{"compound": "PbSn5As6", "space_group": "Cm", "method": "r2SCAN+rVV10", "volume [A^3/atom]": 28.1}
{"compound": "HgLiFrTeSe", "space_group": "C2221", "method": "PET-MAD-S 1.6 (machine-learned potential)", "K_0 [GPa]": 22}
{"compound": "TaLaSrBaO6", "space_group": "Cm", "method": "HSE", "remark": "without LO-TO splitting", "maximum zone-center phonon frequency (no LO-TO splitting) [cm^-1]": 789}
{"compound": "AlCd2AgSe4", "space_group": "I-4", "system": "at 2 GPa", "method": "evGW0@r2SCAN", "computed minimum vertical band gap [eV]": 1.976}
{"compound": "BeCd2S2Se", "space_group": "Imm2", "method": "WC", "computed energy gap [eV]": 1.13}
{"compound": "MgSiPSb", "space_group": "I212121", "method": "r2SCAN+D4+SOC", "computed energy gap [eV]": 0.92}
{"compound": "La3CdO", "space_group": "Pm-3m", "system": "+2% uniaxial strain along [110], other dimensions held", "method": "HSE12s", "computed energy gap [eV]": 0.00}
{"compound": "Hg2CdZnTe4", "space_group": "P-42m", "method": "r²SCAN", "remark": "without LO-TO splitting", "maximum zone-center phonon frequency (no LO-TO splitting) [cm^-1]": 161}
{"compound": "Al5PSb4", "space_group": "R3m", "method": "GGA-PBEsol", "C33 [GPa]": 113.5, "C44 [GPa]": 27.04, "Poisson's ratio (Voigt–Reuss–Hill average)": 0.274, "theoretical Vickers hardness (H_v, empirical model) [GPa]": 4.631, "longitudinal wave velocity of the polycrystalline aggregate [km/s]": 4.983, "polycrystalline transverse sound velocity [km/s]": 2.780}
{"compound": "OsMn5V4", "space_group": "Cmmm", "method": "r²SCAN", "remark": "doubtful", "net magnetization [Bohr magnetons per atom]": 0.89}
{"compound": "PdNi3Nb4Hf4", "space_group": "I4mm", "method": "r²SCAN", "heat of formation [eV per atom]": -0.24}
{"compound": "SnNaH", "space_group": "Ama2", "method": "HSE", "lowest zone-center optical phonon frequency (negative if imaginary) [cm^-1]": 25.03}
{"compound": "RhNiRu", "space_group": "I4mm", "method": "SevenNet-0 (machine-learned potential)", "C44 [GPa]": 68.85, "Poisson's ratio (Voigt–Reuss–Hill average)": 0.386, "longitudinal wave velocity of the polycrystalline aggregate [km/s]": 5.405, "polycrystalline transverse sound velocity [km/s]": 2.332, "Θ_D (elastic) [K]": 334.6}
{"compound": "GaTa4C2P", "space_group": "P-6m2", "method": "HSE", "C33 [GPa]": 358.3, "C44 [GPa]": 191.5, "Poisson's ratio (Voigt–Reuss–Hill average)": 0.239, "longitudinal wave velocity of the polycrystalline aggregate [km/s]": 5.724, "polycrystalline transverse sound velocity [km/s]": 3.354, "Θ_D (elastic) [K]": 461.7}
{"compound": "GaAuSSe", "space_group": "I212121", "method": "HISS", "computed energy gap [eV]": 1.25}
{"compound": "PbRhRuO6", "space_group": "P312", "system": "at 8 GPa", "method": "HSE", "volume [A^3/atom]": 11.1}
{"compound": "MgZrRu4", "space_group": "F-43m", "system": "+1% biaxial strain in the (001) plane", "method": "GGA-PBEsol", "volume [A^3/atom]": 15.8}
{"compound": "GaAlY4N6", "space_group": "C2/m", "method": "r²SCAN", "m_h* (harmonic average over directions) [m0]": 0.536, "ω_max(Γ) of the simulation cell [cm^-1]": 619.8}
{"compound": "GaInSc2N4", "space_group": "P2/m", "method": "GGA-PBEsol", "heat of formation [eV per atom]": -0.99}
{"compound": "Ag3AlTi4", "space_group": "I4/mmm", "method": "r²SCAN", "mean density of states in a window of roughly ±0.4 eV centred on E_F [states/eV per atom]": 1.129, "ω_max(Γ) of the simulation cell [cm^-1]": 306.7, "enthalpy of mixing ΔH_mix from the P4/mmm end members TiAl and TiAg [meV atom⁻¹]": 4.961}
{"compound": "Rb2Ag2ThO4", "space_group": "C2/m", "method": "r2SCAN+D4", "remark": "without LO-TO splitting", "maximum zone-center phonon frequency (no LO-TO splitting) [cm^-1]": 629}
{"compound": "Zn2RhBa", "space_group": "R3m", "method": "HSE", "computed energy gap [eV]": 0.00}
{"compound": "Cs3Br2Cl", "space_group": "Cmcm", "method": "GGA-PBEsol", "heat of formation [eV per atom]": -1.92}
{"compound": "NaKTe", "space_group": "P-62m", "method": "LDA", "remark": "doubtful: it includes the strain energy of another functional's geometry", "heat of formation [eV per atom]": -1.00}